Computed values

Compound  System  Theory  Remark  Average reaction energy per molecule [eV]  Reaction energy for refilling the vacancy left by the most weakly bound molecule [eV]
methyl-functionalized amorphous SiO$_2$ (model of SiOCH) with 2.8 Si-CH$_3$/nm² and 1.4 OH/nm²  full inhibitor layer of ethanol (bound by EtOH → C2H5O* + H*, opening a bond of the surface), inhibitor coverage 3.4 nm⁻² (molecules), 1.45 nm² cell  ωB97M-V//r²SCAN+rVV10  r2SCAN+rVV10 missed its lab check on layers' densities and losses; one patch of a glass that a learned potential made; sensitive to the site; the slab may have a lower form; this layer may not form  -0.83  -0.72
bare Ru(0001) surface  full inhibitor layer of diethyl sulfide (bound by Et2S → C2H5S* + C2H5*), inhibitor coverage 2.5 nm⁻² (molecules), 1.57 nm² cell  RPBE//r²SCAN+rVV10  r2SCAN+rVV10 missed its lab check on layers' densities and losses; this form may be reached only by further steps  -0.94  -0.53
amorphous HfO2 with 6.7 OH per nm²  full inhibitor layer of butylphosphonic acid (bound by BuPO3H2 + OH* → PC4H10O3* + H2O), 1.19 nm² cell, 3.3 molecules per nm²  ωB97M-V//r²SCAN+rVV10  r2SCAN+rVV10 missed its lab check on layers' densities and losses; one patch of a glass that a learned potential made; sensitive to the site; some protons have moved  -1.88  -1.49
Mo(110) with a (2×1) array of threefold-coordinated O adatoms at a coverage of 0.5 ML  full inhibitor layer of butanethiol (bound by BuSH → C4H9S* + ½ H2), inhibitor coverage 5.0 nm⁻² (molecules), 1.82 nm² cell  optB88-vdW//r²SCAN+rVV10  r2SCAN+rVV10 missed its lab check on layers' densities and losses  -1.75  -1.58
amorphous Si$_3$N$_4$ with 4.3 NH$_2$ and 4.3 NH per 100 Å² of surface  full inhibitor layer of 1,2-ethanedithiol (bound by ethanedithiol + NH2* → C2H5S2* + NH3), inhibitor coverage 3.4 nm⁻² (molecules), 1.16 nm² cell  optB88-vdW//r²SCAN+rVV10  r2SCAN+rVV10 missed its lab check on layers' densities and losses; one patch of a glass that a learned potential made; the slab has a lower form; this layer may not form  -0.42  -0.44
bare W(110)  full inhibitor layer of butanoic acid (bound by nPrCOOH → C4H7O* + O* + ½ H2), 1.48 nm² cell, 4.0 molecules per nm²  r²SCAN+rVV10  this method missed its lab check on layers' densities and losses; the first product reacted further  -3.74  -2.87
clean TiN(100)  full inhibitor layer of pivalic acid (bound by tBuCOOH → C5H9O2* + ½ H2), inhibitor coverage 3.9 nm⁻² (molecules), 1.78 nm² cell  optB88-vdW//r²SCAN+rVV10  r2SCAN+rVV10 missed its lab check on layers' densities and losses; its electronic state is in doubt  -2.37  -0.93